HSE06 predicts that Cd2Mg2RbKCs2Sb4 [Fmm2, orthorhombic] has a distance from Rb to its farthest first-shell neighbor of 4.390 Å.
PBEsol predicts that Pt3Rb2S4 [Fmmm, orthorhombic] (-3% (001) biaxial strain) has a distance from Rb to its farthest first-shell neighbor of 4.621 Å and a (001) out-of-plane strain of 3.372 %.